Calculated properties

Q: What does r²SCAN give for CaAgNi4 [I-4m2]?
A: The atomic volume is 13.8 Å^3/atom.

Task: estimate the HSE result for a neutral W vacancy (site 1 of 4) in Ta2W4Mo [Cm, #8] (28-atom host supercell, chemical potentials taken from the elemental phases) (remark: doubtful: it includes the strain energy of another functional's geometry).
Answer: formation enthalpy 4.81 eV

Task: estimate the GGA-PBEsol result for a (001) thin film of AuCuIn (thickness t ≈ 14 Å (ordered-cell indices)).
Answer: mean density of states in a window of roughly ±0.2 eV centred on EF 0.317 states/eV per atom

Task: estimate the HSE result for L12 CrPt3(311) [Pm-3m, #221] (t_film = 5.8 Å).
Answer: work function 4.90 eV